Compound	Space group	Method	B_0 [GPa]
Zr12Al5GaN6	P-62m	PET-OMat-S (machine-learned potential)	128
InAl3O6	C2/m	SevenNet-0 (machine-learned potential)	139